First-principles data

Crystal & Symmetry & Case & Method & Calculated lowest direct bandgap [eV] & measured \\
\hline
rhombohedral copper aluminium diselenide & R3m & (11$\bar{2}$0) slab, 7.9 Å thick & HSEsol & 2.302 & bulk CuAlSe2 (chalcopyrite, I-42d): band gap = 2.7 eV (direct) \\
At2Br & C2 & - & r2SCAN+D3(BJ) & 1.122 & - \\
SnGe2SeTe2 & Cm & - & optB86b-vdW & 0.269 & - \\
tetragonal Ga$_{2}$GeTe & I$\bar{4}$2d & (110) slab, 16.8 Å thick & HISS & 1.498 & - \\
orthorhombic K$_{2}$TlCl$_{3}$ & Immm & (001) slab, 6.7 Å thick & HISS & 4.929 & - \\
monoclinic indium sulphide & Cm & sheet, layer count 2 & LDA & 1.449 & bulk In2S3 (β, tetragonal, spinel type, I41/amd): smallest direct gap = 2.03 eV \\
rhombohedral CdIn$_{4}$P$_{4}$Se & R3m & (11$\bar{2}$0) slab, 6.3 Å thick & GGA-PBEsol & 0.819 & - \\
half-Heusler TiIrAs & - & (110) slab, 6.2 Å thick & HSE06 & 0.269 & - \\